Computed values

We ran ωB97M-V/SMD//B3LYP-D4 with no outer waters on the aqueous species TeO2F3(OH)²⁻ (S = 0 state in an octahedral environment) and found that its IAO-derived charge on the tellurium atom is 2.83 e, its ⟨q_IAO⟩ of the F ligands is -0.68 e, its mean intrinsic atomic orbital (IAO) charge per oxo group is -1.13 e, its OH ligand charge (IAO) is -0.54 e and its maximum hydrogen IAO charge is 0.402 e.